Computed values

PtRu5Nb4 (No. 12) was studied in DFT-r2SCAN, where its elastic constant (C44) equals 103 GPa, its elastic constant (C55) equals 97.1 GPa, its elastic constant (C66) equals 120 GPa, its elastic constant (C15) equals 19.2 GPa, its elastic constant (C25) equals 10.8 GPa and its elastic constant (C35) equals -11.9 GPa.
Within DFT-r2SCAN, Ga2PdMg2 (No. 12) is found to have a field gradient Vzz (Pd) of -3.65 ×10²¹ V/m², a field gradient's asymmetry (Pd) of 0.87, a quadrupole coupling size (Pd) of 58.2 MHz and a highest NQR line (Pd) of 15.7 MHz.
MgCaSrAsP (No. 36) was studied in r²SCAN+rVV10, where its bulk over shear modulus equals 1.49, its longitudinal sound speed equals 5.22 km/s, its transverse sound speed equals 3.11 km/s, its mean sound speed equals 3.44 km/s, its Debye temperature equals 347 K and its minimum lattice thermal conductivity equals 0.73 W/(m K).
Within DFT-r2SCAN, NiPd2Pt (P4/mmm) is found to have a volume of 14.1 Å³/atom.